the aqueous cleavage of the Si-O bond of Si(OSiH3)(OH)2-OSiH3 (a cluster model of SiO2) by water, 4 further explicit waters, in pure water, associative path by ωB97M-V/SMD//B3LYP-D4 (remark: this method missed its lab check) → electronic energy of the third intermediate relative to the separated reactants (adduct) -1.9 kJ/mol, electronic energy of the fourth transition state relative to the separated reactants (Si-O breaks) 4.7 kJ/mol, electronic energy of the product complex relative to the separated reactants -37.5 kJ/mol